| compound | symmetry | case | method | remark | result |
|---|---|---|---|---|---|
| corundum (aluminum oxide) | - | Hf(Al)–Zr(Al) pair, minimum-energy configuration at every charge state | DFT-HSE06 | not checked against measurements | change in formation energy at a hydrostatic volume change of -1.5% (charge 0) 553 meV; change in formation energy at a hydrostatic volume change of +1.5% (charge 0) -534 meV; change in formation energy at -2% biaxial strain in the (001) plane (charge 0) 1448 meV; change in formation energy at +2% biaxial strain in the (001) plane (charge 0) -1380 meV; change in formation energy at -1% strain under uniaxial stress along [100] in the most favourable orientation (charge 0) 248 meV; change in formation energy at +1% strain under uniaxial stress along [100] in the most favourable orientation (charge 0) -247 meV |
| (101) surface of α-cristobalite SiO2 with a single-silanol density of 4.9 nm⁻² | - | C atom (in a molecule with no bond to the surface; bonded to H and 2 C; one of 4 alike) of intact adsorbed benzotriazole, surface coverage 0.61 nm⁻² | HSE06 ΔSCF on r2SCAN+rVV10 geometries | not checked against measurements | core-level C 1s binding-energy shift (relative to C bonded to H and 2 C in gaseous benzotriazole, a mean over 4 such atoms) -0.02 eV |
| MoCl5(a) → MoCl4(a) + Cl(a) on the Mo(110) surface with a preadsorbed aluminum density of 14.3 atoms/nm² | - | 1.12 nm² of surface per periodic cell | optB88-vdW//rev-vdW-DF2 | the same calculation in rev-vdW-DF2 missed its lab check on clean surfaces' barriers | energy of the transition state relative to the gas-phase reactant -4.20 eV |
| amorphous HfO2 with 6.7 OH per nm² | - | O atom (in C4H10AlO; bonded to C and Al, and to Hf of the surface) of the adsorbed product of the step O-H* + AlMe2(OiPr) → O-AlMe(OiPr)* + CH4, coverage 0.84 per nm² | r2SCAN on r2SCAN+rVV10 geometries | one small patch, and a learned potential made the glass; the product may have lower forms | Bader charge of O (ground state) -1.36 e; Bader charge of O (with the core hole, counting its charge) -0.79 e; adsorbate's gain of Bader electrons with the core hole (which overstates the charge transfer) 0.18 |
| IGZO | - | recoiling O atom, layered, Ga/Zn ordering, b < a < c, PKA with 2 Ga and 2 Zn nearest neighbours, 182 atoms at 0 K, fired in the [0.54 1 0.46] direction, 52° from the closest bond, track passing 1.1 Å from the In atom 4.6 Å ahead, one simulation of a 14.3 eV kick | RPBE on r2SCAN geometries | not checked against measurements; may be off, as a trajectory didn't conserve energy well; may depend on the k-points and the cell's size | potential energy over the perfect crystal's (at the trajectory's highest frame) 10.72 eV |
| a single Pt adatom on Ru(0001) under 3% of biaxial tension | - | - | DFT-PBEsol | the same calculation in r2SCAN+rVV10 missed its lab check on metal adatoms | adsorption energy from the free atom (negative if bound) -6.081 eV |
| outward diffusion of N at the Sc-terminated ScSi(010) surface | - | axes c < a < b, 1.7 N atoms/nm², from its most stable site 2.15 to 4.3 Å deep to that up to 2.15 Å deep | r2SCAN+rVV10 on rescaled rev-vdW-DF2 geometries | not checked against measurements; run without spin, though it may be magnetic | overall barrier (without zero-point energy) 1.06 eV |
| adsorption structure of SiBr4 on unterminated cubic TaN(100), distorted | - | adsorbed as the whole molecule, 0.65 per square nanometre | r2SCAN+rVV10 | partly dissociated, with a bond stretched by over 18%; the thin slab distorts; the surface is metastable, as it has a lower form; at best metastable, as a reacted form is lower in r2SCAN+rVV10 | net Bader charge on the adsorbate -1.05 e; work function change on adsorption 1.00 eV |
| clean Si(100) p(2×2) with buckled dimers | - | reaction Zr(NEtMe)4 → Zr(NEtMe)3* + NEtMe* (dissociative adsorption), calculated in a cell of 1.18 square nanometers | r2SCAN+rVV10 | not checked against measurements | adsorption energy before reaction (negative if bound) -4.32 eV; reaction energy (from the separated reactants to the product) -3.11 eV; reaction energy (from the separated reactants to the product, at the best site found) -5.31 eV |
| monoclinic zirconium dioxide | - | C(O)–Si(Zr) pair, charge -1, spin 1/2, on the O site with 4 Zr at a mean 2.21 Å, about C1 symmetry, nucleus: Zr with 6 O at 2.03 to 2.35 Å and 1 C at 2.35 Å, 2.35 Å from the atom with the most spin | DD-PBE0 on HSE06 geometries | this charge is never the stable one; the isotropic part lacks core polarization | axial ⁹¹Zr hyperfine coupling b (A∥ = a + 2b) -3.55 MHz |
| unmodified iridium (111) | - | ordered monolayer of the carboxylic acid C9H18O2 (R-COOH → RCOO* + ½ H2, R = octyl) | rev-vdW-DF2 | this kind of calculation missed its lab check | packing density with the lowest energy per molecule (out of 3.93, 4.49 and 5.24) 3.93 molecules/nm² |
| shorted ferroelectric capacitor of (001)-oriented Hf0.5Zr0.5O2 (space group Pca2_1) with VO2-terminated SrVO3(001) electrodes | - | 8 cation planes thick, ordered alloy, cubic perovskite SrVO3 strained to fit the film, abrupt single-domain model, polarization counted from cubic fluorite | PBEsol on r2SCAN+rVV10 geometries | not checked against measurements; the electrode is strained by up to 6.8%; an electrode reconstructed; sensitive to spin | out-of-plane electric field in the film (negative if it opposes the polarization) 2.0 MV/cm |
| clean SrO-terminated (001) surface of tetragonal SrTiO3 | - | etch step CF3I(g) → CF3 (on 1 O and 2 Sr) + I (on 2 Sr), with the surface's Ti-O, Sr-O and Sr-O parted (CF3I breaking its C-I bond), simulation cell with a 1.21 nm² cross-section parallel to the surface | transition-state theory on r2SCAN+rVV10 | not checked against measurements | log10 of the rate of crossing the barrier in s⁻¹ (from the gas at 1 Torr, per free site, 250 °C) -5.9; log10 of the rate of crossing the barrier in s⁻¹ (from the gas at 1 Torr, per free site, 600 °C) -2.6; log10 of the rate constant of crossing the barrier in s⁻¹ (from the adsorbed state, 25 °C) -15.5; log10 of the rate constant of crossing the barrier in s⁻¹ (from the adsorbed state, 250 °C) -3.3; log10 of the rate constant of crossing the barrier in s⁻¹ (from the adsorbed state, 600 °C) 3.2 |
| HfZrO4 | Pc | C on O's site next to Sc on Hf's site, polar orthorhombic phase, Hf and Zr in alternate (001) planes, charge -1, at a 3-fold site of O, C1 symmetry, local vibrational mode: the only one, mainly a stretch of O-C | DFT-r2SCAN | its lab check passed, but had no case like this; may lie within the host's longitudinal optical band | harmonic wavenumber 811 cm-1; harmonic wavenumber (¹³C in place of ¹²C at the defect's C) 792 cm-1; harmonic wavenumber (¹⁸O in place of ¹⁶O at an O 1.52 Å from the defect's C) 801 cm-1 |
| PH3* → PH2* + H* on Al/Ru-terminated RuAl(110) | - | - | harmonic transition-state theory on rev-vdW-DF2 | this method missed its lab check on barriers; the saddle is mainly another motion than the bond's breaking | log10 of the forward rate constant in s⁻¹ (200 °C) 11.2; log10 of the forward rate constant in s⁻¹ (300 °C) 11.3; log10 of the forward rate constant in s⁻¹ (400 °C) 11.4; log10 of the backward rate constant in s⁻¹ (300 °C, per site at unit coverages) 3.1; log10 of the reaction probability per collision from the gas (300 °C) 0.0 |
| gallium antimonide | F-43m | recoiling Sb atom, PKA coordinated by 4 Ga, 144-atom supercell, 0 K, recoil direction [0.17 -1 0.01], 48° from the direction to a bonded neighbor, impact parameter 1.8 Å with the Ga atom 4.8 Å ahead, single trajectory, PKA energy 15.7 eV | r2SCAN molecular dynamics | - | kinetic energy of the struck atom (at 7.46 fs) 15.07 eV; kinetic energy of the struck atom (at 12.1 fs) 14.14 eV; kinetic energy of the struck atom (at 16.91 fs) 12.93 eV; kinetic energy of the struck atom (at 24.56 fs) 11.05 eV; kinetic energy of the struck atom (at 35.72 fs) 9.22 eV; kinetic energy of the struck atom (at 50.94 fs) 7.86 eV |
| reaction SiH2SiH2* → 2 SiH2* on Si-terminated ZrSi2(021) (axes c < a < b) | - | - | r2SCAN+rVV10//rev-vdW-DF2 | the same calculation in rev-vdW-DF2 missed its lab check; a much lower path may exist | activation barrier from the adsorbed reactant 1.77 eV |
| Ti5Si3 | P63/mcm | Rh migration by the vacancy mechanism, on Ti's site, paired with a vacancy of Ti, rich limits set by the pure elements or spontaneous vacancies, ignoring other compounds | optB86b-vdW on r2SCAN geometries | the same calculation in r2SCAN missed its lab check; diffusion in real samples may be far faster | activation energy of diffusion with equilibrium vacancies (Ti-rich) 5.27 eV; activation energy of diffusion with equilibrium vacancies (Si-rich) 4.03 eV |
| a shorted capacitor of wurtzite Al0.67Sc0.33N (0001) between Pt(111) electrodes | - | 8 cation planes thick, ordered alloy with zigzag chains of the rarer cation, fcc Pt strained to fit the film, abrupt single-domain model, polarized from bottom to top, with one N vacancy in the outermost layer at the bottom interface, one per 55 Å², neutral cell | PBEsol with a finer k-mesh on r2SCAN+rVV10 geometries | not checked against measurements | vacancy formation energy (relative to N2 at 0 K, uncorrected) 1.06 eV |
| 2H-phase WS2 (P63/mmc) with 1.56% Cl-for-S substitution (dopant concentration 5.7×10²⁰ cm⁻³) | - | bulk layered host, neutral dopants in periodic supercell geometry, lattice held at undoped r2SCAN+rVV10 values, site sym. m, w/o SOC | LAK on r2SCAN+rVV10 geometries | not checked against measurements; another form is close in energy, and other methods may prefer it | energy of the conduction valley at 0.25 of the way from K to H relative to the band edge (undoped host) 0.163 eV; change on doping in the energy of the conduction valley at 0.25 of the way from K to H relative to the band edge 0.035 eV |
| the reaction CH3CCC(CH3)O* → CH3CCCCH3* + O* on Co/Si-terminated CoSi2(110) | - | - | harmonic transition-state theory on optB88-vdW//rev-vdW-DF2 | the same calculation in rev-vdW-DF2 missed its lab check on barriers; the saddle has no imaginary mode on a rigid slab | log10 of the forward rate constant in s⁻¹ (200 °C) 3.7; log10 of the forward rate constant in s⁻¹ (300 °C) 5.2; log10 of the forward rate constant in s⁻¹ (400 °C) 6.2; log10 of the backward rate constant in s⁻¹ (300 °C, per site at unit coverages) -2.6; log10 of the reaction probability per collision from the gas (300 °C) 0.0 |
| zinc-blende gallium(III) arsenide | - | interstitial molybdenum diffusion, path: the lowest for long-range travel, charge +2 | DFT-PBEsol | a change of spin could lower the barrier; the same calculation in r2SCAN missed its lab check | lowest principal value of the saddle's elastic dipole less the ground state's orientation average (positive if it expands the crystal) 4.7 eV; middle principal value of the saddle's elastic dipole less the ground state's orientation average (positive if it expands the crystal) 7.0 eV; highest principal value of the saddle's elastic dipole less the ground state's orientation average (positive if it expands the crystal) 8.8 eV |
| CH2C(CH2)NCHCHN* dissociation to CH2C(CH2)N* + CHCHN* on NiAl(100)-Al | - | - | rev-vdW-DF2 | not checked against measurements | reaction energy (each species adsorbed separately) -1.55 eV |
| protonolysis reaction CrO2Cl2(g) + CH3OH(g) → CrO2(CH3O)Cl(g) + HCl(g) | - | - | ωB97X-D3(BJ) | - | Cr-Cl distance (reacting bond in the first reactant) 2.11 Å; Cr-Cl Mayer bond order (reacting bond in the first reactant) 1.05; Hirshfeld charge on the Cr in the first reactant 0.70 e; H-O distance (reacting bond in the second reactant) 0.96 Å; H-O Mayer bond order (reacting bond in the second reactant) 0.98 |